DFT results

Ni(CH2CHCH2)2* → Ni(CH2CHCH2)(CH2CCH2)* + H* over Si-terminated NiSi2(111) in the presence of 5.2 CH2CHCH2 per nm² (1.15 nm² surface supercell) was studied in rev-vdW-DF2 (remark: the layer has a lower arrangement that the search missed; the surface itself rearranges; the search may have missed a lower arrangement of the layer), where its breaking C-H bond distance at the TS equals 1.22 Å, its magnitude of the imaginary vibrational wavenumber at the saddle point, slab kept rigid equals 293 cm^-1, its net Bader charge of the adsorbate at the transition state equals -0.85 e and its zero-point energy correction to the forward activation energy equals -0.14 eV.